Computed values

At the r²SCAN ΔSCF level, As_Ga–O_As in gallium arsenide (GaAs) (charge +1, atom: As with 3 As at 2.48 Å and 1 O at 3.11 Å, part of the defect) (remark: such values missed their lab check; one k-point can split like atoms by about 0.3 eV) shows an As 3d core-level shift relative to the perfect crystal of 1.27 eV, an initial-state contribution to the As 3d core-level shift relative to the perfect crystal of 1.33 eV and a core-hole screening component of the arsenic 3d XPS chemical shift vs. the defect-free crystal of -0.06 eV.
According to HSE, B_Si–V_C in 4H-silicon carbide in #186 (4H polytype, charge 0, spin 1/2, on the hexagonal site of C and the quasi-cubic site of Si, about Cs symmetry, nucleus: B with 3 C at 1.63 to 1.64 Å, part of the defect, 3.54 Å from the atom with the most spin) has a ¹¹B nuclear quadrupole coupling eQV_zz/h of 4.11 MHz, a quadrupolar asymmetry parameter ηQ of 0.02 and a spin density integrated over the atom's Voronoi cell of 0.003 electrons.
According to ωB97M-V//r²SCAN+rVV10, the reaction O-H* + SiH2(NEt2)2 → O-SiH2(NEt2)* + HNEt2 (first ligand exchange) on OH/H-terminated Si(100)-(2×1), one of each per dimer, with all OH groups on the same side of the dimer row (cell cross-section 1.18 nm² parallel to the surface) (remark: r2SCAN+rVV10 missed its lab check on barriers) has an overall energy barrier including desorption (largest rise from any state to a later one) of 0.54 eV.
According to r²SCAN+rVV10, single-layer MoS2 with 11.5 adsorbed O atoms per nm² (simulation cell with a 1.40 nm² cross-section parallel to the surface) (remark: a rebuilt layer, which a real surface needn't reach; from a provisional projection) has a baseline mean ICOHP per surviving Mo–S back bond, prior to modification, surface Mo that goes on to bond 1 added O of -3.46 eV and a ⟨ICOHP⟩ of intact Mo–S backbonds, after modification, surface Mo with 1 added O of -3.55 eV.
According to ωB97M-V/SMD//B3LYP-D4, the breaking of the Si-O bond in a cluster model of SiO2, Si(OSiH3)2(OH)-OSiH3, by H3PO4 with H3O⁺ participation in the aqueous phase (explicit solvation by 3 extra waters, 1 molar etchant in preassociated form, associative channel) (remark: this method missed its lab check; the change with temperature is unreliable) has a Gibbs free energy barrier at 80 °C (largest rise from the reactants or any preceding minimum) of 83.3 kJ mol⁻¹, a base-10 logarithm of the per-bond Eyring rate in s⁻¹ at 80 °C and a pre-associated etchant concentration of 1 mol L⁻¹ of 0.5, a Gibbs free energy barrier at 160 °C (largest rise from the reactants or any preceding minimum) of 101.8 kJ mol⁻¹ and a base-10 logarithm of the per-bond Eyring rate in s⁻¹ at 160 °C and a pre-associated etchant concentration of 1 mol L⁻¹ of 0.7.
According to HSE06 ΔSCF on r²SCAN+rVV10 geometries, an F atom (in C2F3O2; bonded to C; one of 3 alike) of the adsorbed product of the step OH* + CF3COOH → O2CCF3* + H2O on hydroxylated monoclinic HfO2 (-111) facet with 2.3 terminal OH and 2.3 μ-OH groups per nm² (coverage 0.76 × 10¹⁴ cm⁻²) (remark: not checked against measurements; the product may have lower forms) has a F 1s BE shift (reference: F attached to C in CF3COOH vapor) of -1.10 eV.
At the r²SCAN+rVV10 level, one K atom on substrate-free graphene with a V6 hole (one C6 ring removed) and one F attached to each of its 6 rim atoms (remark: this method missed its lab check) shows an E_ads at the most favorable site, referenced to the isolated atom, positive for binding of 1.81 eV, a penetration transition-state energy vs. free atom of 0.19 eV, an energy change on moving one K atom from the bulk to its most stable site of -0.89 eV, a formation energy of the pass-through transition state, referenced to bulk K of 1.11 eV, a relative energy of the deepest site (zero: adatom on pristine sheet) of -0.35 eV and an energy at the through-sheet saddle point with respect to an adatom on the defect-free sheet of 1.65 eV.
At the ωB97X-D3(BJ) level, gaseous SnH2Me⁻ (singlet, anion of: dihydrido(methyl)tin) shows a Hirshfeld partial charge on tin of -0.28 e, a Hirshfeld charge of each terminal hydrogen attached directly to the central tin of -0.20 e and a methyl ligand Hirshfeld charge q(Me) of -0.33 e.
At the detailed balance with unit sticking on r²SCAN+rVV10//rev-vdW-DF2 level, cyclo[CH2CH2CH2CHCH]* on Ru/Si-terminated CsCl-type RuSi(110) (remark: the same calculation in rev-vdW-DF2 missed its lab check on binding energies) shows a log10 of the desorption rate constant in s⁻¹ at 200 °C of 5.8, a log10 of the desorption rate constant in s⁻¹ at 300 °C of 7.8 and a log10 of the desorption rate constant in s⁻¹ at 400 °C of 9.3.
At the DD-PBE0 on HSE06 geometries level, N_O–H_i in quartz (silica) in #154 (charge +1, spin 1/2, about C1 symmetry, nucleus: O with 2 Si at 1.58 to 1.62 Å, 2.77 Å from the atom with the most spin) shows an a_iso(¹⁷O) of -0.69 MHz, a uniaxial hyperfine constant b of the oxygen-17 nucleus (A∥ = a + 2b) of -3.09 MHz, a ¹⁷O CQ of -5.68 MHz and a spin density integrated over the atom's Voronoi cell of 0.014 electrons.
At the r²SCAN with semicore states level, a Ga atom (bonded to 4 O at 1.86 to 1.93 Å) in amorphous InGaZnO4 of low density (5.24 g/cm³) (defect-free, quenched sample 5) (remark: such values missed their lab check; a learned potential made the glass) shows a ⁷¹Ga QCC (C_Q) of 24.4 MHz.
According to ωB97X-D3(BJ), gaseous MnF4 (name: manganese tetrafluoride) has a zero point energy (ZPE) of 0.248 eV, a min. harmonic vib. freq. of 94 cm⁻¹ and a largest harmonic wavenumber of 819 cm⁻¹.